[PBEsol] Mg₂PAs₃ (space group #36): Debye temperature from elastic constants = 259.0 K